Task: estimate the r2SCAN result for Zr₂Au₃Al₄(110) surface in Cmce, no. 64.
Answer: specific surface energy 1.62 J m-2

Task: estimate the r2SCAN result for SrPrInO₄(010) surface in P2₁2₁2₁, no. 19.
Answer: specific surface energy 1.07 J m-2